Computed values

crystal; case; functional; remark; result
gaseous CHF2CF2CHF2; name: 1,1,2,2,3,3-hexafluoropropane; G0W0@ωB97X-D3(BJ)//ωB97X-D3(BJ); not checked against measurements; "binding energy of occupied level 15, counted from the highest, with levels of like energy grouped 38.6 eV; binding energy of occupied level 16, counted from the highest, with levels of like energy grouped 40.1 eV; binding energy of occupied level 17, counted from the highest, with levels of like energy grouped 40.7 eV"
gaseous SiH3(Me-amd); name: (N,N'-dimethylacetamidinato)silane; G0W0@ωB97X-D3(BJ)//ωB97X-D3(BJ); not checked against measurements; "binding energy of occupied level 15, counted from the highest, with levels of like energy grouped 21.5 eV; binding energy of occupied level 16, counted from the highest, with levels of like energy grouped 23.1 eV; binding energy of occupied level 17, counted from the highest, with levels of like energy grouped 23.9 eV; binding energy of occupied level 18, counted from the highest, with levels of like energy grouped 26.9 eV; binding energy of occupied level 19, counted from the highest, with levels of like energy grouped 29.3 eV"